DFT results

Calculations on an Al-for-Si substitution (Al_Si) (site 2 of 2) in ordered Ge0.25Si0.75O2 (Cmmm, #65) (1 out of 6) with PBEsol yield a substitution energy E_sub of 1.0 eV.
With LDA (VWN), we obtain for cobalt(II) iodide (P-3m1, #164) a net magnetic moment μ of 0.3 Bohr magnetons per atom.
With rev-vdW-DF2, we obtain for Ge1 Sb2 Se4 (R3m, #160) a mean atomic volume of 26 Å^3/atom.
With PBE, we obtain for a N-for-O substitution (N_O) (6-fold site) in strontium gallium tantalate (I4/m, #87) (1 out of 24) a largest atomic spin magnetic moment of 0.415 μB.